Computed values

| compound | case | method | remark | Arrhenius activation energy of desorption of the gaseous product (250 °C) [eV] | log10 of the rate constant of desorption of the gaseous product in s⁻¹ (250 °C) |
|---|---|---|---|---|---|
| amorphous SiO2 with 4.1 OH per nm² | reaction O-H* + SiPh(OMe)3 → O-SiPh(OMe)2* + MeOH (SiPh(OMe)3 = trimethoxy(phenyl)silane), 1.45 nm² cell, gas at 10 Pa | transition-state theory on ωB97M-V//r2SCAN+rVV10 | not checked against measurements; one patch of a glass that a learned potential made; the slab has a lower form | 0.38 | 11.7 |